Simulation summary

We ran GGA-PBEsol on a neutral copper antisite on the gallium site (site 1 of 2) in Ga5CuTe8 in No. 111 (28-atom supercell, referenced to the pure elements) and found that its ΔEf is 0.74 eV.
When a neutral magnesium antisite on the tin site in SnPt6Mg in No. 123 (32-atom supercell, referenced to the pure elements) is calculated with PET-OMAD-S (machine-learned potential), the ΔEf is -0.63 eV.
When a neutral copper-site vacancy (site 1 of 2) in HgCu2Br3I in No. 1 (35-atom supercell, referenced to the pure elements) is calculated with GGA-PBEsol, the ΔEf is -0.04 eV.
When a neutral sulfur-site vacancy in Zn2MgSSe2 in No. 119 (54-atom supercell, referenced to the pure elements) is calculated with PET-MAD-S 1.6+D3(BJ) (machine-learned potential), the ΔEf is 4.32 eV.
We ran r2SCAN+rVV10 on a neutral palladium-site vacancy (next to 2 Au, 2 Fe and 8 Pd) in AuPd6Fe2 in No. 69 (27-atom supercell, referenced to the pure elements) (remark: doubtful: it includes the strain energy of another functional's geometry) and found that its ΔEf is 1.57 eV.
When a neutral Nb vacancy in Ba3Nb2TiO9 in P-3m1 (30-atom cell, from the pure elements) is calculated with HSE (remark: doubtful: it includes the strain energy of another functional's geometry), the ΔEf is 5.28 eV.
When a neutral strontium-site vacancy (site 1 of 2) in InSr2KBr6 in No. 146 (30-atom supercell, referenced to the pure elements) is calculated with HSE (remark: doubtful: it includes the strain energy of another functional's geometry), the ΔEf is 4.75 eV.
When a neutral Y vacancy in YTaO4 in Pmn21 (24-atom cell, from the pure elements) is calculated with GGA-PBEsol, the ΔEf is 13.57 eV.
We ran MACE-MPA-0 (machine-learned potential) on a neutral selenium antisite on the gallium site in GaCr2Se4 in No. 227 (28-atom supercell, referenced to the pure elements) and found that its ΔEf is 1.77 eV.
When a neutral magnesium antisite on the iridium site in Ir4ZrMg3 in No. 123 (32-atom supercell, referenced to the pure elements) is calculated with GAM (remark: doubtful: it includes the strain energy of another functional's geometry), the ΔEf is 0.91 eV.
We ran r2SCAN+D3(BJ) on a neutral zirconium antisite on the hafnium site (next to 6 Se) in Zr2Hf2S3Se5 in No. 1 (24-atom supercell, referenced to the pure elements) and found that its ΔEf is -0.06 eV.
When a neutral lithium-site vacancy in NiLuLiGe in No. 216 (32-atom supercell, referenced to the pure elements) is calculated with HSE (remark: doubtful: it includes the strain energy of another functional's geometry), the ΔEf is -0.05 eV.